Computed values

Task: estimate the r2SCAN result for an additional S atom in a-Ti42Si8N50 (individual cell, highest-lying saddle on the easiest path for long-range transport, Ti at 2.15, 2.33, 2.52 Å, zero-point vibrational energy omitted) (remark: not checked against measurements; a site's energy may be too low, if the glass itself settled; a most stable site has a host atom moved to another place, and a lower one may have been missed; for H in metallic glasses such barriers are mostly above the measured ones; a learned potential made the glass).
Answer: energy barrier to diffusion E_diff 3.38 eV

Q: What does RPBE on rescaled r²SCAN geometries give for an additional O atom in a-Ni55W45 (mean over sampled cells, zero-point vibrations neglected) (remark: not checked against measurements; the glass itself settled at a site, which makes this unsure; a cell of the glass isn't fully settled; the settled glass's own saddles weren't calculated, which makes the barrier unsure; a most stable site has a host atom moved to another place, and a lower one may have been missed; for H in metallic glasses such barriers are mostly above the measured ones; a learned potential made the glass)?
A: The energy barrier to diffusion E_diff is 1.83 eV.

Q: What does PBEsol on rescaled r²SCAN geometries give for an extra Br atom in amorphous Ti35Si22N43 (in one cell, at the highest saddle of the easiest endless path, with nearby atoms Ti 2.40, Ti 2.42, Ti 2.44, N 2.57, Ti 2.59, N 2.71, Ti 2.74 Å away, without zero-point energy) (remark: not checked against measurements; a site's energy may be too low, if the glass itself settled; a saddle's energy may be too low, if the glass itself settled; a most stable site has a host atom moved to another place, and a lower one may have been missed; for H in metallic glasses such barriers are mostly above the measured ones; a learned potential made the glass)?
A: The energy barrier to diffusion E_diff is 4.85 eV.